Computed values

According to DFT-LDA, Ti2MnFe (space group P4/mmm) (+2.25% biaxial strain in the (001) plane) has a density of states N(E) averaged over approximately EF ± 0.2 eV of 0.701 states/eV per atom, an average vF of 3.504 10⁵ m/s, a spin polarization P close to the Fermi level of -36.02 % and a maximum local spin moment of 0.635 μ_B.

At the rev-vdW-DF2 level, CrNbS2Se2 (space group P3m1) shows a density of states N(E) averaged over approximately EF ± 0.2 eV of 0.537 states/eV per atom.

At the PET-MAD-S 1.6 (machine-learned potential) level, Li2CuBr3 (space group P-3m1) (remark: without LO-TO splitting) shows a highest-frequency Γ mode without LO–TO splitting of 350 cm-1.

At the HSE06@PBE level, AlNbO4 (space group P21/c) shows a computed minimum direct band gap of 4.203 eV.

According to DFT (PBE), rhombohedral LaAlO3 (space group R-3c) has an a of 5.411 Å, a c of 13.19 Å, a ρ_calc of 6.373 g/cc, a mean nearest-neighbour (NN) spacing of 2.036 Å, a shortest O nearest-neighbour distance of 1.922 Å and a maximum distance from O to its first-shell neighbors of 1.922 Å. As measured, LaAlO3 (R-3c) has a = 3.79 Å (pseudo-cubic perovskite, single crystal, pseudo-cubic lattice parameter) and a density of 6.532 g/cm³ (perovskite, from unit-cell volume).

At the DFT (PBE) level, HfTa3C2N2 (space group P3m1, no. 156) (uniaxially strained by -1.6% along [0001]) shows an a of 3.100 Å, a c of 11.18 Å, a ρ_calc of 13.80 g/cc, a mean nearest-neighbour (NN) spacing of 2.260 Å, a shortest C nearest-neighbour distance of 2.226 Å and a maximum distance from C to its first-shell neighbors of 2.297 Å.

At the DFT (PBEsol) level, Ru2Co (space group P-3m1, no. 164) (in the Ru2Pt lattice) shows a direction-averaged ρλ of 6.324 10⁻¹⁶ Ω m², a resistivity–mean free path product in the basal plane of 5.732 10⁻¹⁶ Ω m² and a (ρλ)_c of 7.969 10⁻¹⁶ Ω m².

According to CHGNet 0.3.0 (machine-learned potential), FePt2Ni9 (space group P4/mmm, no. 123) (under biaxial strain of +3% in the (110) plane) has a strain-induced change in total energy of 14.51 meV/atom and an average in-plane normal stress (+ tensile, − compressive) of 6.622 GPa.